Simulation summary

r²SCANh gives TlSe-type TlS a formation energy from the elements of -0.34 eV per atom. Experiment gives it a formation enthalpy of -52.72 kJ/mol, or -0.2732 eV/atom (298 K).
r²SCAN+rVV10 gives rock salt EuS a longitudinal acoustic velocity (vL) of 4.31 km/s, a speed of sound (shear) of 2.63 km/s and a T_Debye of 291 K. Experimentally, it has a Debye temperature of 276 K (NaCl type, from elastic constants).